Simulation summary

| Crystal | Symmetry | Theory | Elastic constant C44 [GPa] | Hill-averaged Poisson ratio | Longitudinal wave speed cL in a polycrystal [km s⁻¹] | Transverse sound velocity vt of the polycrystalline aggregate [km s⁻¹] | Elastic Debye temperature θD [K] |
|---|---|---|---|---|---|---|---|
| MgScZr₂ | P4mm | MACE-MPA-0 (machine-learned potential) | 51.80 | 0.277 | 4.707 | 2.616 | 304.8 |